Calculated properties

| Crystal | Case | Theory | Remark | ⁷¹Ga QCC (C_Q) [MHz] |
|---|---|---|---|---|
| amorphous InGaZnO$_{4}$ (a-InGaZnO$_{4}$) | Ga atom (bonded to 6 O; 3.46 Å from the defect) at interstitial H (charge -1; as H on metal; nearest metals Zn at 1.6 Å, Zn at 1.7 Å, In at 3.2 Å, In at 3.2 Å and Ga at 3.3 Å) | HSE06 on r2SCAN geometries | such values missed their lab check; a learned potential made the glass; usually not the lowest form at this charge | 9.1 |